Calculated properties

geikielite (TiMgO3) [R-3], Cr incorporated on the Ti sublattice, 1 in 8 by DFT-HSE06 -> calculated widest gap near the Fermi level 2.828 eV, calculated gap between filled and empty levels 2.828 eV, net spin moment of the cell 2 μB, largest spin moment on one atom 1.747 μB [expt.: undoped TiMgO3 (geikielite, R-3): band gap = 3.7 eV]
YRh4NiGa2 [P4/mmm], neutral Ga-on-Y antisite, 32-atom cell, from the pure elements by PET-OMat-S (machine-learned potential) -> defect formation energy 0.75 eV
Ba2NiCu [R3m] by DFT-PBEsol -> bulk modulus 19 GPa
ZrTa3Ir4Si4 [Pm] by DFT-r2SCAN -> lattice constant a 6.437 Å, lattice constant b 3.823 Å, lattice constant c 7.304 Å